[revPBE] LuF3 (space group P-3m1), (10-10) surface, 6.7 Å film: E_vac − E_VBM = 8.61 eV
[GGA-PBE] theta-Al2O3 (space group C2/m), (001) surface, 16.4 Å film: CBM depth below vacuum = 3.72 eV; vs observed: Al2O3 (amorphous): electron affinity = 3 eV
[r²SCAN] Co3Pt2Cu3 (space group P4mm) (remark: doubtful: it includes the strain energy of another functional's geometry): E_form = -0.08 eV/atom
[PET-MAD-S 1.6 (machine-learned potential)] Lu2Sc2AsP3 (space group I4/mmm): GH = 68.95 GPa, isotropic Young's modulus in the Voigt–Reuss–Hill (VRH) scheme = 166.1 GPa, largest normal-mode wavenumber at the simulation cell's Brillouin-zone center = 315.8 cm^-1, mixing energy relative to LuScP2 and LuScAs2 in the P4/mmm structure = -2.502 meV/atom
[DFT-LDA] Si4Ge3C (space group P-43m), Al replacing Si (Al_Si), Al doping level: 12.5%: DOS within ~0.4 eV of EF = 0.207 states/eV per atom
[PBE+D3(BJ)] demicheleite-(Cl) (BiSCl) (space group Pnma), neutral Cl vacancy, 24-atom cell (remark: doubtful): total spin moment ms of the cell = 0.333 μ_B, highest spin magnetic moment among all atomic sites = 0.028 μ_B
[GGA-PBEsol] ZnSiPAs(010) (space group Cc), film 7.7 angstroms in thickness: computed band gap = 0.64 eV
[PET-OMAD-S (machine-learned potential)] YAuZn4 (space group P6/mmm): E_form = -0.37 eV/atom